DFT results

We ran RPBE on the (310) surface of Sn4Se4Br (space group I4/m) and found that its surface energy is 0.0 J/m^2.
We ran HSE06+D3 on orthorhombic YSbSe3 (space group Pnma) and found that its calculated bandgap is 1.3 eV.